First-principles data

compound; space group; case; functional; remark; result
zinc-blende SiGe; F-43m; Fe in an interstitial position, an ordered alloy, charge 0, spin 1, about Td symmetry, nucleus: Si with 4 Ge at 2.40 Å, 6.05 Å from the atom with the most spin, mean of 12 alike; PBEsol on HSE06 geometries; -; net spin on the atom (in its Voronoi cell) 0.000 electrons
As dangling bond (backed by one Al, one Ga and one In) with added OH near the interface of Al2O3 on As-terminated In0.5Ga0.5As(001); -; 0.8 Å into the In0.5Ga0.5As from interface 2, the lower As-terminated (001) face of In0.5Ga0.5As against Al2O3; r2SCAN; "one site in one model; the defect moves or rebonds away from this site; the site was built around H, so may be tight; a lower structure may be missing; the passivant doesn't stay bonded at the defect; not checked against measurements"; "binding energy (positive if bound) relative to a free OH radical (Fermi level at the VBM of In0.5Ga0.5As) 3.31 eV; binding energy (positive if bound) relative to a free OH radical (Fermi level at mid-gap of In0.5Ga0.5As) 3.51 eV"
electron-impact fragmentation of HOF gas into the cation OH⁺ and the atomic anion F⁻; -; -; r2SCAN-D4//ωB97X-D3(BJ); not checked against measurements; thermochemical threshold energy at 0 K 11.70 eV
free pair of neutral nickel and lead atoms; -; lowest electronic state found, relative to the separate atoms; scalar-relativistic PBE0; "not checked against measurements; lacks spin-orbit coupling, which matters here"; "interaction energy (1.6 Å apart) 11.52 eV; interaction energy (1.8 Å apart) 3.158 eV; interaction energy (2 Å apart) -0.192 eV; interaction energy (2.2 Å apart) -1.441 eV"
Mo; Im-3m; free-standing wire, 0.6 nm across and running along [111],, 5 atoms per repeat, 300 K, current along the wire; PBEsol on rescaled r2SCAN geometries; not checked against measurements; "ballistic conductance 5.99 G₀; ballistic conductance per cross-sectional area 1.64 ×10¹⁵ S/m²; ratio to the bulk's ballistic conductance per area 1.27; ratio to the bulk's conductivity (at the same constant relaxation time) 0.904"
gas-phase reaction Ru(C2H5)Cp(CO)2 + Si(O)(OSiH3)3 → Ru(C2H4)Cp(CO)2 + Si(OH)(OSiH3)3; -; "second reactant: a molecular model of a non-bridging oxygen, which is an Si-O radical; surface modeled: silica"; PW6B95-D3(BJ)//ωB97X-D3(BJ); not checked against measurements; reaction enthalpy at 298 K -128.5 kJ/mol
amorphous In-Ga-Zn oxide (In:Ga:Zn = 2:1:2); -; "In atom (bonded to 5 O; 3.83 Å from the defect) at interstitial H (charge +1; as a hydroxyl; nearest metals In at 2.5 Å, In at 2.7 Å, In at 2.8 Å, Zn at 2.8 Å and In at 2.9 Å)"; LAK on r2SCAN geometries; "such values missed their lab check, which had only other elements; a learned potential made the glass; includes a lasting rearrangement of the glass"; quadrupole coupling C_Q of ¹¹⁵In -75 MHz
SiH2SiH2/δ-Ni2Si(100) (Ni-terminated, axes b < a < c); -; -; rev-vdW-DF2; -; "shortest bond from adsorbate Si to surface Ni 2.31 Å; shortest bond from adsorbate Si to surface Si 2.86 Å; shortest bond from adsorbate H to surface Ni 1.62 Å; longest Si-H bond length within the adsorbate 1.68 Å; Si-Si bond length within the adsorbate 2.37 Å"
Co(EtCp) adsorbed on Al/Co-terminated CoAl(110); -; -; r2SCAN+rVV10//rev-vdW-DF2; "the same calculation in rev-vdW-DF2 missed its lab check; the energy of spin polarization is rev-vdW-DF2's; the slab's lower magnetic state isn't used"; formation energy (against Co(s), CH4(g) and H2(g)) 6.85 eV
polar orthorhombic (Pca21) ZrO2 with Gd on 6.25% of the cation sites and compensating vacancies on 1.56% of the O sites; -; (111) film at -2% biaxial strain, one quasi-random Zr30Gd2O63 cell, single domain, axis 1 the long one and 3 along the polarization as counted from fluorite; r2SCAN; "not checked against measurements; the polar phase is strongly distorted"; piezoelectric constant d33,f of a clamped film (along its normal) -0.12 pm/V
rearranged form of bare β-Si3N4(0001), after replacing 2 N by 3 O at 5.3 places per nm²; -; 1.50 nm² cell; r2SCAN+rVV10; "a rebuilt layer, which a real surface needn't reach; the slab may be too thin"; "mean Bader charge before the modification (lifted surface Si bonded to 4 O of the added atoms) 3.18 e; mean Bader charge after the modification (lifted surface Si bonded to 4 O of the added atoms) 3.24 e"
pyridine adsorbed on bare β-Ga2O3(010); -; coverage 0.73 per nm², intact; HSE06-D3//r2SCAN+rVV10; the surface is metastable, as it has a lower form; adsorption energy (negative if bound) -2.12 eV
the reaction Al(Me-amd)(CH3)2* → Al(CH3)2* + Me-amd* on Al-terminated θ-CuAl2(001); -; Me-amd: N,N'-dimethylacetamidinate; harmonic transition-state theory on RPBE//rev-vdW-DF2; -; "log10 of the forward rate constant in s⁻¹ (200 °C) 12.5; log10 of the forward rate constant in s⁻¹ (300 °C) 12.8; log10 of the forward rate constant in s⁻¹ (400 °C) 13.1; log10 of the backward rate constant in s⁻¹ (300 °C, per site at unit coverages) 10.1; log10 of the reaction probability per collision from the gas (300 °C) -9.2"
gas-phase reaction Al(CH3CH(CH2)CH3)2(iPr-amd) → Al(CH3CH(CH2)CH3)(iPr-amd) + CH3CH(CH2)CH3; -; iPr-amd: N,N'-diisopropylacetamidinate; ωB97M-V//PBE0-D3(BJ); not checked against measurements; reaction enthalpy at 298 K 360.2 kJ/mol
Y2Rh3Ge; R-3m; r2SCAN structure; HSE06; -; "ballistic conductance per area (across the (0001) plane) 0.743 ×10¹⁵ S/m²; ballistic conductance per area (across the (10-10) plane) 0.425 ×10¹⁵ S/m²; ballistic conductance per area (across the (11-20) plane) 0.413 ×10¹⁵ S/m²; ballistic conductance per area (across the (10-11) plane) 0.483 ×10¹⁵ S/m²"
amorphous InGaZnO4 of low density (4.75 g/cm³); -; "O atom (bonded to 2 In and 1 Zn; 2.51 Å from the defect) at interstitial H (charge -1; as H on metal; nearest metals In at 1.9 Å, Zn at 1.9 Å, In at 2.3 Å, Ga at 3.1 Å and In at 3.3 Å)"; LAK on r2SCAN geometries; "such values missed their lab check; a learned potential made the glass; usually not the lowest form at this charge; includes a lasting rearrangement of the glass"; quadrupole coupling C_Q of ¹⁷O 3.54 MHz